First-principles data

- wurtzite aluminum nitride (P63mc), Na-for-Al substitution, charge -1, spin 1/2, about Cs symmetry, nucleus: Al with 4 N at 1.87 to 1.88 Å, 1.88 Å from the atom with the most spin, mean of 2 alike: r²SCAN on HSE06 geometries (remark: the isotropic part lacks core polarization) a_iso(²⁷Al) -27.4 MHz, b(²⁷Al) = (A∥ − A_iso)/2 0.71 MHz